We ran HSE06-D3(BJ)//r²SCAN+rVV10 on the reaction As2(g) → As2* (adsorption of a growth species) on bare GaAs (001) slab with a c(4×4)β surface reconstruction (A = 1.28 nm² per surface cell) (remark: not checked against measurements; a bond of the slab itself opens; includes a rearrangement of the surface) and found that its energy change on adsorption ΔE is -1.54 eV.

When the reaction GaCH3(g) → GaCH3* (adsorption of a growth species) on unpassivated clean InN(101̄0) surface (A = 1.61 nm² per surface cell) is calculated with HSE06-D3(BJ)//r²SCAN+rVV10 (remark: not checked against measurements), the energy change on adsorption ΔE is -3.02 eV.

When one HF molecule on free-standing monolayer 1H-MoS2 with one Mo vacancy is calculated with rev-vdW-DF2 on r²SCAN+rVV10 geometries (remark: r2SCAN+rVV10 missed its lab check on the few such cases measured), the physisorption binding energy E_b (negative for a bound state) is -0.262 eV.

When atomic H on the Ir(111) surface (1.7 H atoms/nm², most stable site) is calculated with BEEF-vdW on rescaled rev-vdW-DF2 geometries (remark: the same calculation in rev-vdW-DF2 missed its lab check on pure metals), the adsorption energy per H atom with respect to H₂ gas (negative when exothermic) is -0.31 eV.

When the reaction GaH(g) → GaH* (adsorption of a growth species) on pristine (112̄0) facet of AlN (in-plane supercell area of 1.07 nm²) is calculated with r²SCAN+rVV10 (remark: not checked against measurements), the adsorption energy (negative if bound) is -2.80 eV.

We ran rev-vdW-DF2 on r²SCAN+rVV10 geometries on one Ar atom on free-standing monolayer h-BN with a four-atom hole (one N and its three neighbours) whose 6 rim atoms are replaced by O (remark: r2SCAN+rVV10 missed its lab check on the few such cases measured) and found that its physisorption binding energy E_b (negative for a bound state) is -0.111 eV.

We ran ωB97M-V//r²SCAN+rVV10 on AlCl3 adsorbed on α-quartz SiO2(10-10) with 7.6 vicinal silanols per nm² (intact molecule, surface coverage 0.76 nm^-2) (remark: the same calculation in r2SCAN+rVV10 missed its lab check) and found that its adsorption energy with respect to 1/2 Al₂Cl₆(g) is -1.07 eV.

When monomeric trimethylaluminum on bare Pt(111) (intact molecule, surface coverage 0.94 nm^-2) is calculated with r²SCAN+rVV10 (remark: this method missed its lab check; at best metastable, as a reacted form is lower in r2SCAN+rVV10), the E(adsorbate/surface) − E(surface) − ½E(Al2Me6) is -0.13 eV.

When atomic oxygen adsorbed on the silicon-terminated (011) surface of IrSi (axes b < a < c, 1.3 O atoms/nm², most stable site) is calculated with rev-vdW-DF2 (remark: this method missed its lab check on pure metals), the adsorption energy E_ad of oxygen with μ_O = E(H₂O) − E(H₂) (gas-phase molecules, E_ad < 0 exothermic) is 0.05 eV.

When the reaction GaCl(g) → GaCl* (adsorption of a growth species) on clean GaN(0001̄)-(2×2) with Ga adatoms (A = 1.05 nm² per surface cell) is calculated with HSE06-D3(BJ)//r²SCAN+rVV10 (remark: not checked against measurements; a bond of the slab itself opens; includes a rearrangement of the surface), the energy change on adsorption ΔE is -2.73 eV.

We ran r²SCAN+rVV10 on the reaction P2(g) → P2* (adsorption of a growth species) on H-covered GaP(001)-2×2 (one H on each dimer, 1.18 nm² cell) (remark: not checked against measurements) and found that its adsorption energy (negative if bound) is -0.53 eV.

We ran rev-vdW-DF2 on AlCl₃ on an initially clean (110) surface of NiAl (intact molecule, surface coverage 1.08 nm^-2) (remark: the same calculation in r2SCAN+rVV10 missed its lab check) and found that its adsorption energy with respect to 1/2 Al₂Cl₆(g) is -1.05 eV.